At the DFT-HSE06 level, hexagonal ZrAgZn [P-6m2, No. 187] shows a mean magnitude of the group velocity on the Fermi surface of 4.777 10⁵ m/s. At the OFR2 level, tetragonal Mg₂In [I4/mmm, No. 139] shows a mean magnitude of the group velocity on the Fermi surface of 11.39 10⁵ m/s. At the BLYP level, BaSrF2 [R-3m] (+1.5% biaxial strain in the (0001) plane) (remark: doubtful) shows a mean magnitude of the group velocity on the Fermi surface of 2.930 10⁵ m/s. According to DFT-r2SCAN, trigonal AuAs [P-3m1, No. 164] (remark: doubtful) has a mean magnitude of the group velocity on the Fermi surface of 8.080 10⁵ m/s. According to HSE12, Al3Sn [Pm-3m] (remark: doubtful) has a mean magnitude of the group velocity on the Fermi surface of 13.58 10⁵ m/s. At the mBEEF level, AuZn [P-6m2] (remark: doubtful) shows a mean magnitude of the group velocity on the Fermi surface of 8.977 10⁵ m/s. At the r2SCAN+SOC level, cubic W₃Ti [Fm-3m, No. 225] (at the lattice parameters of W₃Mo) shows a mean magnitude of the group velocity on the Fermi surface of 5.534 10⁵ m/s. According to DFT (LDA), Ag3Al [Pmm2] (on the lattice of Ag3In) (remark: doubtful: the cells may differ in a second way, such as a distortion that only some of them made, so their differences needn't come from the stated change) has a mean magnitude of the group velocity on the Fermi surface of 9.401 10⁵ m/s. At the mBEEF level, TaMoW2 [Fm-3m] shows a mean magnitude of the group velocity on the Fermi surface of 8.171 10⁵ m/s. At the BLYP level, hexagonal FeS [P6₃/mmc, No. 194] (remark: doubtful) shows a mean magnitude of the group velocity on the Fermi surface of 2.036 10⁵ m/s. At the WC level, tetragonal WRu₂Cu [P4/mmm, No. 123] (at the lattice parameters of WPt₂Cu) (remark: doubtful) shows a mean magnitude of the group velocity on the Fermi surface of 3.538 10⁵ m/s. At the r2SCAN+rVV10 level, orthorhombic TaRuNiCu [Pmmm, No. 47] (remark: doubtful) shows a mean magnitude of the group velocity on the Fermi surface of 3.642 10⁵ m/s. At the optB86b-vdW level, PtCoO2 [R-3m] (+3% biaxial strain in the (10-10) plane) shows a mean magnitude of the group velocity on the Fermi surface of 4.109 10⁵ m/s, a strain energy of 27.72 meV/atom and a mean in-plane normal stress in the tension-positive convention of 13.99 GPa. According to HSE03, MgSn [Pm-3m] (remark: doubtful) has a mean magnitude of the group velocity on the Fermi surface of 15.23 10⁵ m/s. According to DFT-PBEsol, orthorhombic AgAl [Cmcm, No. 63] (remark: doubtful) has a mean magnitude of the group velocity on the Fermi surface of 10.79 10⁵ m/s. At the WC level, orthorhombic HfSi [Cmcm, No. 63] (remark: doubtful) shows a mean magnitude of the group velocity on the Fermi surface of 5.210 10⁵ m/s. At the DFT (LDA) level, hcp Rh [P63/mmc] (remark: doubtful) shows a mean magnitude of the group velocity on the Fermi surface of 4.030 10⁵ m/s. At the DFT-HSE06 level, cubic SrAg₂In [F-43m, No. 216] (remark: doubtful) shows a mean magnitude of the group velocity on the Fermi surface of 7.077 10⁵ m/s. According to r2SCAN+SOC, tetragonal HfPd [P4/nmm, No. 129] (remark: doubtful) has a mean magnitude of the group velocity on the Fermi surface of 2.662 10⁵ m/s. At the OFR2 level, tetragonal SrHfAu₂ [P4/mmm, No. 123] (remark: doubtful) shows a mean magnitude of the group velocity on the Fermi surface of 4.001 10⁵ m/s. According to DFT-r2SCAN, rhombohedral AlZn₃ [R-3m, No. 166] (ε_biax = -1.5% in the (0001) plane) (remark: doubtful) has a mean magnitude of the group velocity on the Fermi surface of 13.98 10⁵ m/s. According to DFT-r2SCAN, L10 NiFe [P4/mmm] (remark: doubtful) has a mean magnitude of the group velocity on the Fermi surface of 4.902 10⁵ m/s. At the optB88-vdW level, L1₂-ordered Pt₃Ag shows a mean magnitude of the group velocity on the Fermi surface of 4.024 10⁵ m/s. According to DFT (LDA), tetragonal MgTiPdIn [P4mm, No. 99] (remark: doubtful) has a mean magnitude of the group velocity on the Fermi surface of 2.691 10⁵ m/s.